Computed values

Within DFT-PBEsol, BeCdPH [P3m1, trigonal] is found to have a lowest optical phonon at the zone centre (negative if imaginary) of 82.72 cm⁻¹. Sr3Ga2O6 [I4/mmm] was studied in DFT-PBEsol, where its lowest optical phonon at the zone centre (negative if imaginary) equals 83.13 cm⁻¹, its mean electronic relative permittivity equals 4.209, its mean lattice thermal conductivity at 300 K equals 4.681 W/(m K), its lattice thermal conductivity across the c axis at 300 K equals 5.078 W/(m K), its lattice thermal conductivity along the c axis at 300 K equals 3.888 W/(m K) and its mean lattice thermal conductivity at 300 K with a single isotope of each element equals 4.689 W/(m K). Within DFT (r2SCAN), rubidium calcium cadmium fluoride (Rb$_{2}$CaCdF$_{6}$) [Fm$\bar{3}$m, cubic] is found to have a lowest optical phonon at the zone centre (negative if imaginary) of -49.14 cm⁻¹, a mean electronic relative permittivity of 2.169, a long-wavelength refractive index (mean over directions) of 1.473 and a birefringence (extraordinary less ordinary index) of 0.000. Within DFT (r2SCAN), AlGaNP [R3m, rhombohedral] (under biaxial strain of -1% in the (0001) plane) is found to have a lowest optical phonon at the zone centre (negative if imaginary) of 113.6 cm⁻¹.